1. cleavage of the Si–O bond by aqueous OH⁻ in the Si(OH)2F-OSi(OH)3 cluster model of SiO2, no further explicit waters, etchant at 1 mol/L, associative path: ωB97M-V/C-PCM//B3LYP-D4 (remark: this method missed its lab check; with so few waters the separated reactants lie too high, so the etchant seems too reactive) Gibbs free energy of the reactant complex relative to the separated reactants at 25 °C -103.2 kJ mol⁻¹, G(TS1) − G(separated reactants) for Si–O bond formation with H transfer at 25 °C -66.5 kJ mol⁻¹, ΔG of the adduct intermediate with respect to the separate reactants at 25 °C -112.9 kJ mol⁻¹, G(TS2) − G(separated reactants) for the Si–O bond-breaking step at 25 °C -75.8 kJ mol⁻¹, Gibbs free energy of the product complex relative to the separated reactants at 25 °C -86.7 kJ mol⁻¹
2. Ge–H bond scission by OH⁻(aq) in the SiGe model cluster GeH2(SiH3)–H, 3 further explicit waters, etchant at 1 mol/L, direct path with no adduct: ωB97M-V/C-PCM//B3LYP-D4 (remark: this method missed its lab check) Gibbs free energy of the reactant complex relative to the separated reactants at 25 °C 38.3 kJ mol⁻¹, Gibbs energy with respect to the infinitely separated reactants of the intermediate with the bond cleaved and a new group attached to the centre at 25 °C 118.0 kJ mol⁻¹, relative free energy of the second transition structure (H transfer) at 25 °C, with the sum of the isolated reactants set to zero 116.1 kJ mol⁻¹, Gibbs free energy of the product complex relative to the separated reactants at 25 °C 20.6 kJ mol⁻¹
3. the aqueous cleavage of the Si-N bond of SiF3-NHSiH3 (a cluster model of silicon nitride) by water (helped by NH4⁺), 3 further explicit waters, etchant at 1 mol/L, associative path: r²SCAN-D4/SMD//B3LYP-D4 (remark: this method missed its lab check) Gibbs free energy of the reactant complex relative to the separated reactants at 25 °C 23.8 kJ mol⁻¹, relative Gibbs energy of TS1 (Si-O formation, 25 °C, separated reactants taken as zero) 29.8 kJ mol⁻¹, G(first intermediate, adduct) − G(separated reactants) at 25 °C 11.0 kJ mol⁻¹, Gibbs energy ΔG of the 2nd intermediate (addition complex) relative to the infinitely separated reactants at 25 °C 17.6 kJ mol⁻¹, relative free energy ΔG of the adduct INT3 at 25 °C with the separated reactants as reference -17.2 kJ mol⁻¹, Gibbs free energy of the product complex relative to the separated reactants at 25 °C -47.3 kJ mol⁻¹
4. attack of H3PO4(aq) that breaks the Si–N bond of Si(NH2)2F-NHSiH3 (a cluster representing silicon nitride), 3 further explicit waters, etchant at 1 mol/L, associative path: r²SCAN-D4/SMD//B3LYP-D4 (remark: this method missed its lab check) Gibbs free energy of the reactant complex relative to the separated reactants at 25 °C -1.2 kJ mol⁻¹, relative Gibbs energy of TS1 (Si-O formation, 25 °C, separated reactants taken as zero) 5.3 kJ mol⁻¹, G(first intermediate, adduct) − G(separated reactants) at 25 °C -41.8 kJ mol⁻¹, ΔG(TS2, 2 H transfers) vs. separated reactants at 25 °C -33.1 kJ mol⁻¹, Gibbs energy ΔG of the 2nd intermediate (addition complex) relative to the infinitely separated reactants at 25 °C -63.7 kJ mol⁻¹, G_rel of the 3rd TS (Si-O bond-forming step, T = 25 °C, zero at separated reactants) -37.3 kJ mol⁻¹
5. In(OH)F(H2O)–OIn(OH)2(H2O) + H3O⁺(aq) (In–O acid hydrolysis, In2O3 cluster model), 3 further explicit waters, etchant at 1 mol/L, hydrolysis: PBE0-D3(BJ)/SMD//B3LYP-D4 (remark: this method missed its lab check; includes the metal's uptake of water; the metal may hold too few waters; forms with a further bridge, which can be much lower, were left out) Gibbs free energy of the reactant complex relative to the separated reactants at 25 °C -71.1 kJ mol⁻¹, transition-state Gibbs energy with respect to the separated reactants (In–O scission, 25 °C) -23.0 kJ mol⁻¹, Gibbs free energy of the product complex relative to the separated reactants at 25 °C -45.3 kJ mol⁻¹
6. aqueous cleavage of the Ge-F bond of [GeF5-F]²⁻ by water, 3 further explicit waters, in pure water, dissociative path: ωB97M-V/C-PCM//B3LYP-D4 (remark: this method missed its lab check; continuum solvation is poor at so high a charge) Gibbs free energy of the reactant complex relative to the separated reactants at 25 °C 9.6 kJ mol⁻¹, Gibbs energy of the first transition state relative to the separated reactants (Ge-F breaks, 25 °C) 99.8 kJ/mol, Gibbs free energy of the intermediate (bond cleaved, nothing in its place) relative to the separated reactants at 25 °C 97.4 kJ mol⁻¹, Gibbs free energy of the product complex relative to the separated reactants at 25 °C 32.0 kJ mol⁻¹
7. Si–F bond-breaking reaction of SiH3-F with water in the aqueous phase, 3 further explicit waters, in pure water, associative path: LC-ωPBE-D3(BJ)/SMD//B3LYP-D4 (remark: this method missed its lab check) Gibbs free energy of the reactant complex relative to the separated reactants at 25 °C 21.4 kJ mol⁻¹, G(first intermediate, adduct) − G(separated reactants) at 25 °C 17.7 kJ mol⁻¹, Gibbs energy ΔG of the 2nd intermediate (addition complex) relative to the infinitely separated reactants at 25 °C 59.4 kJ mol⁻¹, Gibbs free energy of the product complex relative to the separated reactants at 25 °C 22.9 kJ mol⁻¹
8. the aqueous cleavage of the Si-F bond of Si(OH)3-F by OH⁻, 3 further explicit waters, etchant at 1 mol/L, associative path: PBE0-D3(BJ)/SMD//B3LYP-D4 (remark: this method missed its lab check) Gibbs free energy of the reactant complex relative to the separated reactants at 25 °C -27.3 kJ mol⁻¹, free energy of TS1 with respect to the isolated reactants at 25 °C (Si–O formation with 2 H transfers) 23.6 kJ mol⁻¹, ΔG of the adduct intermediate with respect to the separate reactants at 25 °C -15.0 kJ mol⁻¹, G(TS2) − G(separated reactants) for the Si–F bond-breaking step at 25 °C -4.4 kJ mol⁻¹, Gibbs free energy of the product complex relative to the separated reactants at 25 °C -43.4 kJ mol⁻¹
9. silicon–carbon bond scission by the OH⁻ ion in water for SiC or SiCO modeled as the cluster Si(CH2SiH3)(OH)2-CH2SiH3, 3 further explicit waters, etchant at 1 mol/L, associative path: ωB97M-V/C-PCM//B3LYP-D4 (remark: this method missed its lab check) Gibbs free energy of the reactant complex relative to the separated reactants at 25 °C -7.8 kJ mol⁻¹, relative Gibbs energy of TS1 (Si-O formation, 25 °C, separated reactants taken as zero) 52.1 kJ mol⁻¹, ΔG of the adduct intermediate with respect to the separate reactants at 25 °C 38.3 kJ mol⁻¹, Gibbs free energy change ΔG on going from the separated reactants to the second TS (Si–C scission and hydrogen transfer) at 25 °C 91.5 kJ mol⁻¹, Gibbs free energy of the product complex relative to the separated reactants at 25 °C -88.2 kJ mol⁻¹
10. the aqueous oxidation of the Si-C bond of Si(OH)3-CH3 (a cluster model of a low-k organosilicate) by H2O2 with F⁻, 3 further explicit waters, etchant at 1 mol/L, its parts already together, multistep oxidation: ωB97M-V/C-PCM//B3LYP-D4 (remark: this method missed its lab check) Gibbs free energy of the reactant complex relative to the separated reactants at 25 °C 2.7 kJ mol⁻¹, G(TS1) − G(separated reactants) for Si–O bond formation with H transfer at 25 °C 65.6 kJ mol⁻¹, ΔG of the adduct intermediate with respect to the separate reactants at 25 °C 59.9 kJ mol⁻¹, Gibbs free energy of the product complex relative to the separated reactants at 25 °C -330.2 kJ mol⁻¹
11. HF-mediated Zr–O bond scission in the ZrO2 model cluster Zr(OH)3-OZr(OH)3 in water, 3 further explicit waters, etchant at 1 mol/L, a path on which the metal first binds the new group: LC-ωPBE-D3(BJ)/SMD//B3LYP-D4 (remark: this method missed its lab check; includes the metal's uptake of water; the metal may hold too few waters; forms with a further bridge, which can be much lower, were left out) Gibbs free energy of the reactant complex relative to the separated reactants at 25 °C -67.5 kJ mol⁻¹, relative Gibbs energy of TS1 (Zr-F formation, 25 °C, separated reactants taken as zero) -51.3 kJ mol⁻¹, Gibbs free energy of the intermediate (bond intact, new non-water ligand on the metal) relative to the separated reactants at 25 °C -123.4 kJ mol⁻¹, G(TS2) − G(separated reactants) for the Zr–O bond-breaking step at 25 °C -69.3 kJ mol⁻¹, Gibbs free energy of the product complex relative to the separated reactants at 25 °C -90.5 kJ mol⁻¹
12. acid hydrolysis of the Si–O bond in the low-k organosilicate cluster model Si(CH3)2(OH)-OSiH3 by aqueous H3O⁺, 3 further explicit waters, etchant at 1 mol/L, associative path: ωB97M-V/C-PCM//B3LYP-D4 (remark: this method missed its lab check; probably too high, as the hydronium must stay beside the bond) Gibbs free energy of the reactant complex relative to the separated reactants at 25 °C 35.3 kJ mol⁻¹, G(TS1) − G(separated reactants) for Si–O bond formation with H transfer at 25 °C 99.6 kJ mol⁻¹, ΔG of the adduct intermediate with respect to the separate reactants at 25 °C 87.8 kJ mol⁻¹, ΔG(separated reactants → TS2) for Si–O bond cleavage with transfer of hydrogen at 25 °C 98.2 kJ mol⁻¹, Gibbs free energy of the product complex relative to the separated reactants at 25 °C 50.2 kJ mol⁻¹
13. aqueous cleavage of the Si-O bond of SiH2(OH)-OSiH3 (a cluster model of hydrogen silsesquioxane) by acid hydrolysis with H3O⁺, 3 further explicit waters, etchant at 1 mol/L, associative path: ωB97M-V/SMD//B3LYP-D4 (remark: this method missed its lab check; probably too high, as the hydronium must stay beside the bond) Gibbs free energy of the reactant complex relative to the separated reactants at 25 °C 33.6 kJ mol⁻¹, ΔG of the adduct intermediate with respect to the separate reactants at 25 °C 79.4 kJ mol⁻¹, Gibbs free energy of the product complex relative to the separated reactants at 25 °C 54.4 kJ mol⁻¹
14. the aqueous cleavage of the Si-N bond of SiF3-NHSiH3 (a cluster model of silicon nitride) by F⁻, 1 further explicit water, etchant at 1 mol/L, associative path: ωB97M-V/C-PCM//B3LYP-D4 (remark: this method missed its lab check; with so few waters the separated reactants lie too high, so the etchant seems too reactive) Gibbs free energy of the reactant complex relative to the separated reactants at 25 °C 1.3 kJ mol⁻¹, relative Gibbs energy of TS1 (Si-F formation, 25 °C, separated reactants taken as zero) 7.7 kJ mol⁻¹, G(first intermediate, adduct) − G(separated reactants) at 25 °C -77.0 kJ mol⁻¹, Gibbs free energy of TS2 (Si–O bond formation with H transfer) relative to the separated reactants at 25 °C -9.2 kJ mol⁻¹, Gibbs energy ΔG of the 2nd intermediate (addition complex) relative to the infinitely separated reactants at 25 °C -85.4 kJ mol⁻¹, relative Gibbs energy of TS3 (Si-N scission, 25 °C, separated reactants = 0) -74.0 kJ mol⁻¹